First-principles data

We ran mBEEF on Hf2PdSb3 in P-4m2 and found that its density of states within about 0.2 eV of the Fermi level is 0.505 states/eV per atom.
When RuSn2 in I4/mcm (-0.8% biaxial strain in the (100) plane) is calculated with HSE06, the lowest optical phonon at the zone centre (negative if imaginary) is 87.66 cm⁻¹.
We ran HSE06 on ScInN2 in I41/amd and found that its theoretical band gap is 2.46 eV.
We ran PET-OMAD-S+D3(BJ) (machine-learned potential) on MgCd2Zn3S6 in Pmm2 and found that its formation energy is -0.89 eV per atom.